With PET-OMat-S (machine-learned potential), we obtain for an iron-on-ruthenium substitution (Fe$_{\mathrm{Ru}}$) in Ti$_{3}$MoRu$_{2}$ in P4/mmm (on 1 of 8 sublattice sites) a substitutional energy of 0.83 eV.

Measurements on SnSO (phase not stated) find a density of 5.31 g/cm³ (experimental, not X-ray). Calculations on SnSO in P2$_{1}$3 with r²SCAN yield a density of 5.876 g/cm^3, an average nearest-neighbor distance of 2.296 Å, a lattice parameter along the a axis of 5.734 Å, an average distance from O to its 3 nearest neighbors of 2.117 Å and an average distance from S to its 3 nearest neighbors of 2.665 Å.

Calculations on the (100) surface of ferruccite (NaBF4) in Cmcm (10.2 Å film) with r2SCAN+D4 (remark: doubtful: it includes the strain energy of another functional's geometry) yield a surface energy of 0.21 J/m2.

Calculations on a neutral zirconium-site vacancy (V$_{\mathrm{Zr}}$) in HfZrTi$_{4}$N$_{6}$ in P3m1 (pure-element reservoirs, 48-atom supercell) with r²SCAN yield an E$_{form}$ of 2.45 eV.